DFT results

1. scheelite-type BaWO4 in I41/a: r2SCANh total magnetic moment per atom 0.0 μB per atom
2. ordered MgTe₀.₅Se₀.₅ in R3m, #160: HSEsol total magnetic moment per atom 0.0 μB per atom
3. Ag2CdO4 in I41/amd: r²SCAN total magnetic moment per atom 0.0 μB per atom
4. 3R-CaSi2 in R-3m: rev-vdW-DF2 total magnetic moment per atom 0.0 μB per atom
5. CoCuSn₂Zr₂ in I-42d, #122: r²SCAN total magnetic moment per atom 0.0 μB per atom
6. Mg₃MnTe₄ in P-4m2, #115: r²SCAN total magnetic moment per atom 0.0 μB per atom
7. GeO₄Ti in P-42₁m, #113: HSE total magnetic moment per atom 0.0 μB per atom
8. La₃SrTe₄ in Cmmm, #65: r²SCAN total magnetic moment per atom 0.0 μB per atom
9. Lu3S4 in Cmmm: r²SCAN total magnetic moment per atom 0.0 μB per atom
10. Ag₂MgS₄Si in I-42m, #121: r²SCAN total magnetic moment per atom 0.0 μB per atom
11. Mo₇Ta in Im-3m, #229: r²SCAN total magnetic moment per atom 0.0 μB per atom
12. Ag₂BaGeTe₄ in I222, #23: HSEsol total magnetic moment per atom 0.0 μB per atom